Computed values

formula & case & method & result \\
\hline
the gas-phase ligand exchange RhHF5 + BH3 → RhH2F4 + BH2F & - & ωB97X-D3(BJ) & new B–F bond length in the second product 1.32 angstrom; Mayer bond order (MBO) of the newly formed B–F bond in the second product 1.21; q(B) (Hirshfeld, second product) 0.26 e \\
RuH$_{2}$(O)F$_{2}$···BH$_{2}$F product complex formed by gas-phase ligand exchange between RuH(O)F$_{3}$ and BH$_{3}$ & calculated as a singlet & ωB97X-D3(BJ) & B–F separation for the bond created by the reaction 1.48 angstrom; MBO of the B–F bond that forms in the reaction 0.70 \\
BF$_{2}$CH$_{3}$ + HF → BF$_{3}$ + CH$_{4}$ (gas-phase protonolysis) & - & ωB97X-D3(BJ) & r(B–F) for the bond formed in the first product 1.32 angstrom; Mayer bond index for the B-F bond formed in the first product 1.25; charge on B in the first product from Hirshfeld population analysis 0.43 e; new H–C bond length in the second product 1.10 angstrom; Mayer bond order (MBO) of the newly formed H–C bond in the second product 1.00 \\